scalar-relativistic r²SCAN run on S–I pair (neutral atoms, isolated), lowest state identified, atoms colliding head-on, vs. initial relative kinetic energy (remark: not checked against measurements) finished: distance of closest approach at 1000 eV = 0.583 Å, distance of closest approach at 3000 eV = 0.3912 Å
scalar-relativistic Hartree-Fock run on Co–Hf pair (neutral atoms, isolated), lowest state identified, atoms colliding head-on, vs. initial relative kinetic energy (remark: not checked against measurements) finished: distance of closest approach at 300 eV = 0.841 Å, distance of closest approach at 1000 eV = 0.637 Å, distance of closest approach at 3000 eV = 0.4627 Å
scalar-relativistic PBE0 run on Cu–Lu pair (neutral atoms, isolated), lowest state identified, atoms colliding head-on, vs. initial relative kinetic energy (remark: not checked against measurements) finished: distance of closest approach at 1 eV = 1.897 Å, distance of closest approach at 3 eV = 1.774 Å, distance of closest approach at 10 eV = 1.547 Å, distance of closest approach at 30 eV = 1.317 Å, distance of closest approach at 100 eV = 1.068 Å, distance of closest approach at 300 eV = 0.851 Å
scalar-relativistic MP2 run on Fe–Pt pair (neutral atoms, isolated), lowest state identified, atoms colliding head-on, vs. initial relative kinetic energy (remark: not checked against measurements; lacks spin-orbit coupling, which matters here; far from CCSD(T), as second order isn't enough) finished: distance of closest approach at 30 eV = 1.307 Å